Calculated properties

formula, space group, method, linear pressure coefficient of Eg [meV/GPa], calculated bandgap volume deformation potential αV [eV], "calculated direct band gap deformation potential ∂Eg,dir/∂ln V [eV]", hydrostatic bulk modulus [GPa]
Lu3NbO7, P-1, r2SCAN, -12.8, 2.13, 2.01, 166
B12Cs2I12, R-3, r2SCAN+rVV10, -16.1, 0.17, 0.02, 10.5